DFT results

Task: estimate the hybrid DFT (HSE06) result for the point defect Mg_{B} in c-boron nitride (charge +1, spin 1, about C3v symmetry, nucleus: B with 4 N at 1.51 to 1.58 Å, 1.51 Å from the atom with the most spin, mean of 3 alike) (remark: probably depends on the cell's size; in a test radical the isotropic part was over 25% off the all-electron value).
Answer: isotropic component of the boron-11 hyperfine interaction -6.93 MHz and dipolar hyperfine coupling T of ¹¹B (A∥ = a_iso + 2T) 0.52 MHz